Computed values

- Nb3Ge(100) on top of CaO(100): r²SCAN+rVV10 with HSE06 band edges (remark: this method failed a lab check: a barrier's change between two metals on one substrate) electron barrier 1.77 eV, hole barrier 3.55 eV
- 1L antimonene contacted by NiAl(110): r²SCAN+rVV10 with HSE06 band edges (remark: this method failed a lab check: a barrier's change between two contacts, against spectra) electron barrier 0.655 eV, hole barrier 0.814 eV